When Ge3As5 (No. 160) (pressure: 1 GPa) is calculated with PBEsol, the unit-cell parameter a is 7.483 Å, the c is 9.651 Å, the ρ is 6.306 g/cm³, the mean NN distance is 2.530 Å and the ⟨d⟩ from the Ge site to its 6 NNs is 2.700 Å. When Sc4Ga3BN8 (Pm) is calculated with PET-OMat-S (machine-learned potential), the volume is 12 Å³/atom. When Rb3GaP2 (No. 15) (in the K3GaP2 lattice) is calculated with PBE, the average electron effective mass is 0.33 mₑ. We ran PBE on ordered Mo0.5W0.5Te2 (No. 187) (remark: doubtful) and found that its directionally averaged hole effective mass (harmonic mean) is 0.540 mₑ. We ran SCAN on ordered Rb0.5Li0.5TaO3 (No. 25) (+2% uniaxial strain parallel to [100]) and found that its average electron effective mass is 0.51 mₑ. When Y3GaN4 (R-3m) is calculated with SevenNet-0 (machine-learned potential), the modulus of rigidity (Hill average) is 43.99 GPa, the Hill-averaged Young's modulus is 120.7 GPa, the elastic constant C11 is 228.7 GPa, the elastic constant C12 is 141.0 GPa, the elastic constant C13 is 102.4 GPa and the elastic constant C33 is 258.1 GPa. When GeSSe (No. 164) (biaxially strained by +1.5% in the (0001) plane) is calculated with PBE+D3(BJ), the unit-cell parameter a is 3.550 Å, the c is 11.54 Å, the ρ is 4.844 g/cm³, the mean NN distance is 2.508 Å, the shortest Se nearest-neighbour distance is 2.555 Å and the maximum distance from Se to its first-shell neighbors is 2.555 Å. When unstrained GeSSe (β) is measured, the density is 3.6 g/cm³ (phase obtained by shock compression). We ran PBEsol on a sheet of InS (biaxial strain ε∥ = +2.4%) and found that its mean NN distance is 2.536 Å, its thickness between the outermost atoms is 5.053 Å, its shortest S nearest-neighbour distance is 2.536 Å and its maximum distance from S to its first-shell neighbors is 2.536 Å. We ran Stillinger-Weber (force field) on ordered Cd0.5Hg0.5Se0.5Te0.5 (No. 156) and found that its modulus of rigidity (Hill average) is 19.50 GPa, its Hill-averaged Young's modulus is 51.36 GPa, its elastic constant C11 is 74.46 GPa, its elastic constant C12 is 35.41 GPa, its elastic constant C13 is 30.77 GPa and its elastic constant C33 is 77.18 GPa. We ran HSE06 on Li8HfO6 (No. 148) (in the Li8CeO6 lattice) and found that its calculated bandgap energy is 6.6 eV. When NbVS5 (No. 31) is calculated with PBE0, the calculated minimum direct band gap is 2.253 eV. We ran PBEsol on ordered Hf0.25Zr0.75O2 (No. 139) (remark: doubtful: it includes the strain energy of another functional's geometry) and found that its formation energy from the elements is -3.5 eV atom⁻¹.